Calculated properties

With r2SCAN ΔSCF, we obtain for an In atom (neighbours O at 2.05, 2.05, 2.12, 2.16 and 2.31 Å; nearest metal Zn at 2.89 Å; 2.26 Å from the defect) at an O vacancy (charge +2; the missing O was bonded to 3 In and 1 Zn; nearest metals In at 2.3 Å, Zn at 2.4 Å, In at 2.7 Å, In at 2.8 Å and In at 3.0 Å) in amorphous ternary oxide containing indium and zinc in a mole ratio of 2 to 1 (remark: not checked against measurements; a learned potential made the glass; includes a lasting rearrangement of the glass; without the cell's charged background, about 0.2 eV higher per unit of positive charge) an In 3d core-level shift (CLS) from the mean In binding energy in the pristine film of 0.33 eV.
With ωB97X-D3(BJ), we obtain for the saddle point for the gas-phase Al(CH3)(NH2)Cl + NH3 → Al(NH2)2Cl + CH4 protonolysis reaction (singlet path) a length of the forming H–C bond of 1.42 Å and a MBO of the forming H–C bond of 0.43.
Calculations on a surface O atom (bonded to H and 2 Al, and to W of the adsorbate; donating 2 H bonds to O; 0.2 Å above the adsorbate-free surface's top heavy atom) beside the adsorbed product of the step W(CO)6 → W(CO)5* + CO on hydroxylated α-Al2O3 (0001) facet with bridge-bonded OH at a surface concentration of 15.3/nm² (coverage 0.73 per nm²) with r2SCAN ΔSCF on r2SCAN+rVV10 geometries (remark: its lab check passed, but had no case like this; the product may have lower forms) yield an O 1s core-level binding energy (CLBE, from the surface's pre-adsorption vacuum level, aligned to one measured peak) of 535.89 eV, an O 1s core-level shift with respect to the substrate line of 1.65 eV, an O 1s CLS in the initial-state approximation, relative to the substrate peak of 1.49 eV and a final-state (screening) contribution to the O 1s binding energy shift from the substrate line of 0.16 eV.
With r2SCAN+rVV10//rev-vdW-DF2, we obtain for the reaction RuCp2* → Ru(cyclo[CCHCHCHCH])(Cp)* + H* on Ru(0001) precovered with 7.5 CO per nm² (1.59 nm² cell) (remark: the same calculation in rev-vdW-DF2 missed its lab check on clean surfaces' barriers) a reaction barrier measured from the adsorbed reactant of 0.46 eV and a transition-state destabilization relative to the clean surface, both energies referenced to the gas (positive = less stable) of -0.20 eV.
Calculations on a vacancy on the Si sublattice near the nitrided SiO2/4H-SiC interface on the polar faces (1.3 Å into the 4H-SiC from interface 2, the C face, (000-1), of 4H-SiC against nitrided SiO2, at a site bonded to 2 C + 2 N) with r2SCAN meta-GGA (remark: one site in one model; includes a wider rearrangement of the stack; the same calculation in HSE06 missed its lab check) yield a disproportionation energy U_eff for 2 D^q → D^(q+1) + D^(q−1), q = -1 of 0.83 eV, a disproportionation energy U_eff for 2 D^q → D^(q+1) + D^(q−1), q = -2 of 0.30 eV and a disproportionation energy U_eff for 2 D^q → D^(q+1) + D^(q−1), q = -3 of 0.67 eV.
With r2SCAN meta-GGA, we obtain for ruthenium impurity atoms dissolved in AlMo3 (space group No. 223) (rich limits set by the pure elements or spontaneous vacancies, ignoring other compounds) (remark: this method missed its lab check; this route is in doubt) a Q (V_Mo mechanism, equilibrium, Mo-rich, from the most stable site) of 6.41 eV and an activation energy for Mo-vacancy-mediated diffusion at equilibrium under Al-rich conditions, referenced to the most stable site of 6.07 eV.
Calculations on N on O's site in HfSiO4 (space group I41/amd) (net spin 1 μB at charge +2 and 0 μB at charge +1, in a metastable form at charge +2) with DD-r2SCAN (remark: one charge is never the lowest (negative U); the same atoms are lower as another defect; the spin is unsure; such values missed their lab check) yield a relaxation energy in charge state +2, from the equilibrium geometry of charge state +1 of 1.48 eV, a Huang–Rhys factor for lattice relaxation after the charge-state change +1 → +2, evaluated in charge state +2 of 34, an accepting-mode phonon energy ħΩ for charge state +2, along the +2/+1 configuration coordinate of 38 meV, a relaxation energy in charge state +1, from the equilibrium geometry of charge state +2 of 1.56 eV, a Huang–Rhys factor for lattice relaxation after the charge-state change +2 → +1, evaluated in charge state +1 of 34 and an accepting-mode phonon energy ħΩ for charge state +1, along the +2/+1 configuration coordinate of 41 meV.
Calculations on the Cr_Ti defect in RuTi (space group No. 221) with r2SCAN meta-GGA (remark: not checked against measurements) yield a heat of solution of chromium (references: bulk Cr and bulk Ti) of 2.06 eV.
Calculations on gaseous MgClBr (name: bromochloromagnesium) with binary-encounter-Bethe (BEB) theory on G0W0 levels//ωB97X-D3(BJ) (remark: not checked against measurements) yield an electron impact energy at maximum σ_ion of 60 eV.
With RPBE on r2SCAN+rVV10 geometries, we obtain for a ferroelectric Pca2_1 Hf0.5Zr0.5O2(001) film sandwiched between Mo(110) electrodes under short-circuit conditions (8 cation planes thick, ordered alloy, bcc Mo strained to fit the film, abrupt single-domain model, polarization counted from cubic fluorite, with 1/2 O removed and 1/2 F added for each outermost cation at its top interface, at the top electrode) (remark: the same calculation in r2SCAN+rVV10 missed its lab check; includes any change in the interface's bonding) an electron barrier with polarization pointing away from the electrode minus that with it pointing toward the electrode of -0.14 eV.
Calculations on the band of the O-H stretch of OH bonded to Si (one mode per cell) at the reacting site after the step O-HfCl3* + H2 → O-HfHCl2* + HCl (earlier: HfCl4 binds at O-H and loses Cl as HCl) on alpha-cristobalite SiO2 (101) surface carrying 4.9 × 10¹⁴ single silanols/cm² (1.6 nm² cell) with DFT (PBEsol) (remark: not checked against measurements; the product may have lower forms) yield an IR intensity per cell with the field normal to the surface of 170 km/mol.
Calculations on a nearest-neighbor H_i–Li_Ga pair in monoclinic gallium sesquioxide (charge 0, spin 1/2, on the Ga site with 4 O at a mean 1.84 Å, about C1 symmetry, nucleus: Ga with 4 O at 1.82 to 1.89 Å, 1.89 Å from the atom with the most spin) with PBEsol on HSE06 geometries yield a spin density integrated over the atom's Voronoi cell of -0.004 electrons.